With DFT-r2SCAN, we obtain for a Ga self-interstitial in wurtzite gallium nitride in P63mc (net magnetization 1 μB (q = +2), 0 μB (q = +1)) a configuration coordinate displacement ΔQ for the +2/+1 transition of 6.51 amu^½ Å and a maximum displacement of any atom between the q = +2 and q = +1 geometries of 0.68 Å.
Calculations on a Si self-interstitial in 4H-silicon carbide (net magnetization 1 μB (q = +1), 0 μB (q = 0)) with DFT-HSE06 (remark: a lower state was found; one charge is never the lowest (negative U)) yield a configuration coordinate displacement ΔQ for the +1/0 transition of 0.89 amu^½ Å and a maximum displacement of any atom between the q = +1 and q = 0 geometries of 0.07 Å.
With HISS, we obtain for a Ga vacancy in InGaZnO4 (IGZO) in P2/m (ordered cation arrangement, net magnetization 0 μB (q = -1), 1 μB (q = -2), local-minimum rather than ground-state structure for q = -1) (remark: one charge is never the lowest (negative U); the same atoms are lower as another defect; a lower electronic state was found; one charge would lose its carrier to a band) a configuration coordinate displacement ΔQ for the -1/-2 transition of 3.79 amu^½ Å and a maximum displacement of any atom between the q = -1 and q = -2 geometries of 0.20 Å.
Calculations on an interstitial C atom in alpha-alumina (spin-polarized, total moment 0 μB at charge state +4 and 1 μB at charge state +3, not the lowest-energy structure but a metastable one at charge state +3) with DFT-HSE06 (remark: the same atoms are lower as another defect; an unsure charge correction) yield a configuration coordinate displacement ΔQ for the +4/+3 transition of 2.69 amu^½ Å and a maximum displacement of any atom between the q = +4 and q = +3 geometries of 0.27 Å.
Calculations on interstitial Nb in diamond cubic Si in Fd-3m (net spin 2 μB at charge +1 and 1 μB at charge 0) with DFT-r2SCAN yield a configuration coordinate displacement ΔQ for the +1/0 transition of 0.98 amu^½ Å and a maximum displacement of any atom between the q = +1 and q = 0 geometries of 0.07 Å.
Calculations on Sn on Ge's site next to a vacancy of Ge in diamond-cubic Ge in Fd-3m (net spin 1 μB at charge -1 and 0 μB at charge -2) with DFT-HSE06 (remark: it has rearranged away from the named sites; depends on the cell's size) yield a configuration coordinate displacement ΔQ for the -1/-2 transition of 0.78 amu^½ Å and a maximum displacement of any atom between the q = -1 and q = -2 geometries of 0.03 Å.
Calculations on O vacancy near the amorphous HfO2/amorphous In2O3 interface (at a depth of 0.3 Å in amorphous In2O3 from interface 2, with 2 Hf and 2 In nearest neighbors) with DFT-HSE06 (remark: one site in one model; one charge is only metastable; the defect moves or rebonds away from this site; not converged with the cell's size; a lower structure may be missing; this method missed its lab check; includes rebonding) yield a configuration coordinate displacement ΔQ for the +2/0 transition of 21.7 amu^½ Å.
With DFT-r2SCAN, we obtain for a C dopant on an O site in β-gallium oxide in C2/m (oxygen site having 3 gallium neighbours, mean distance 1.91 Å, excess of spin-up over spin-down worth 1 μB at charge +3 and 0 μB at charge +2, charge +2 relaxed to a metastable form) (remark: it has rearranged away from the named sites; one charge is never the lowest (negative U)) a configuration coordinate displacement ΔQ for the +3/+2 transition of 4.17 amu^½ Å and a maximum displacement of any atom between the q = +3 and q = +2 geometries of 0.32 Å.
With DFT-HSE06, we obtain for a Sb dopant on a Si site in β-silicon nitride (net magnetization 1 μB (q = -2), 0 μB (q = -3)) (remark: it has rearranged away from the named sites) a configuration coordinate displacement ΔQ for the -2/-3 transition of 4.36 amu^½ Å and a maximum displacement of any atom between the q = -2 and q = -3 geometries of 0.74 Å.
With HISS, we obtain for a Hf vacancy in baddeleyite-type hafnium oxide (spin-polarized, total moment 1 μB at charge state -1 and 0 μB at charge state -2, not the lowest-energy structure but a metastable one at charge state -2) (remark: one charge is never the lowest (negative U)) a configuration coordinate displacement ΔQ for the -1/-2 transition of 5.73 amu^½ Å and a maximum displacement of any atom between the q = -1 and q = -2 geometries of 0.88 Å.
Calculations on interstitial-type O defect near the boundary of non-crystalline HfO2 on non-crystalline InGaZn4O7 (depth 7.1 Å in a-InGaZn4O7 from interface 1, coordination: 1 In + 1 O + 1 Zn (q = 0), 1 Ga + 1 In + 1 Zn (q = -2)) with DFT-HSE06 (remark: one site in one model; the glass itself may hold the carrier; the defect moves or rebonds away from this site; not converged with the cell's size; this method missed its lab check; includes rebonding) yield a configuration coordinate displacement ΔQ for the 0/-2 transition of 16.1 amu^½ Å.
Calculations on antisite N on the Al sublattice in wurtzite aluminum nitride (spin-polarized, total moment 0 μB at charge state 0 and 1 μB at charge state -1, not the lowest-energy structure but a metastable one at charge state 0) with DFT-HSE06 yield a configuration coordinate displacement ΔQ for the 0/-1 transition of 2.08 amu^½ Å and a maximum displacement of any atom between the q = 0 and q = -1 geometries of 0.33 Å.
Calculations on Mo at a substitutional site in diamond (carbon) (net magnetization 0 μB (q = +2), 1 μB (q = +1)) with HISS yield a configuration coordinate displacement ΔQ for the +2/+1 transition of 5.47 amu^½ Å and a maximum displacement of any atom between the q = +2 and q = +1 geometries of 0.53 Å.
Calculations on a Pt dopant on a Hf site in ordered Hf0.5Zr0.5O2 in Pc (spin-polarized, total moment 1 μB at charge state -1 and 0 μB at charge state -2, not the lowest-energy structure but a metastable one at charge state -1) with DD-r2SCAN yield a configuration coordinate displacement ΔQ for the -1/-2 transition of 2.90 amu^½ Å and a maximum displacement of any atom between the q = -1 and q = -2 geometries of 0.44 Å.
Calculations on a Be dopant on an In site in bixbyite indium oxide (6-coordinate In site, mean In–O bond length 2.19 Å, spin-only moments 2 μB (charge +1) and 1 μB (charge 0)) with DD-r2SCAN (remark: the same atoms are lower as another defect) yield a configuration coordinate displacement ΔQ for the +1/0 transition of 3.09 amu^½ Å and a maximum displacement of any atom between the q = +1 and q = 0 geometries of 0.17 Å.
Calculations on an O vacancy complexed with a Sn dopant on a Si site in low quartz (silica) (net magnetization 1 μB (q = -1), 0 μB (q = -2)) with DFT-r2SCAN (remark: the same atoms are lower as another defect) yield a configuration coordinate displacement ΔQ for the -1/-2 transition of 3.93 amu^½ Å and a maximum displacement of any atom between the q = -1 and q = -2 geometries of 0.38 Å.
Calculations on a Pt dopant on a Si site in zinc-blende Si0.5Ge0.5 (alloy with ordered site occupancy, spin-only moment 1 μ_B at charge state -1, 0 μ_B at charge state -2) with DFT-r2SCAN (remark: the same atoms are lower as another defect; the spin is unsure; one charge would lose its carrier to a band) yield a configuration coordinate displacement ΔQ for the -1/-2 transition of 2.96 amu^½ Å and a maximum displacement of any atom between the q = -1 and q = -2 geometries of 0.14 Å.
With HISS, we obtain for a vacancy of Si in Si2N2O in Cmc21 (net spin 1 μB at charge -3 and 0 μB at charge -4) (remark: an unsure charge correction) a configuration coordinate displacement ΔQ for the -3/-4 transition of 1.60 amu^½ Å and a maximum displacement of any atom between the q = -3 and q = -4 geometries of 0.20 Å.
With DFT-HSE06, we obtain for an Ir dopant on an In site in ZB indium phosphide (net magnetization 2 μB (q = 0), 3 μB (q = -1)) (remark: the spin is unsure) a configuration coordinate displacement ΔQ for the 0/-1 transition of 2.49 amu^½ Å and a maximum displacement of any atom between the q = 0 and q = -1 geometries of 0.11 Å.